Simulation summary

ZnAg2Sc3 (P4/mmm, #123), on the lattice of Sc3Ni2Zn; DFT-HSE06; lowest zone-centre optic mode frequency (negative when imaginary) 105.0 1/cm
HfK2TeO6 (Fm-3m, #225), +2.4% uniaxial strain along [001], other dimensions held; DFT-PBEsol; lowest zone-centre optic mode frequency (negative when imaginary) 119.0 1/cm; direction-averaged optical dielectric constant 4.303; long-wavelength refractive index n∞ averaged over polarisation directions 2.074; birefringence (ne − no) 0.010